Simulation summary

An atomically thin sheet of Sn<sub>3</sub>S<sub>2</sub>Te<sub>3</sub>Se was studied in PET-OMat-S (machine-learned potential) (remark: doubtful: the cell and its end members may not have kept one structure), where its alloy formation energy referenced to the corresponding Sn<sub>3</sub>S<sub>2</sub>Se<sub>4</sub> and Sn<sub>3</sub>S<sub>2</sub>Te<sub>4</sub> sheets equals -2.447 meV per atom.
Within DFT (PBEsol), an ordered Zr<sub>0.5</sub>Ti<sub>0.5</sub>O<sub>2</sub>(100) slab in I-4m2 (5.8 Å film) is found to have a VBM depth below vacuum of 6.7 eV.
Si<sub>Ga</sub> (site 5 of 8) in ordered GaSe<sub>0.625</sub>S<sub>0.375</sub> in P3m1 (4.17% Si) was studied in PBE+D3(BJ), where its calculated HOMO-LUMO energy gap ΔE<sub>HL</sub> equals 0.000 eV.
Within r2SCAN meta-GGA, N<sub>O</sub> (next to 1 Ta) in Ba<sub>2</sub>FeTaO<sub>6</sub> in P4/mmm (16.7% N) is found to have a net magnetic moment of the simulation cell (spin only) of 3.99 Bohr magnetons and a max. atomic spin moment m<sub>s</sub> of 3.372 Bohr magnetons.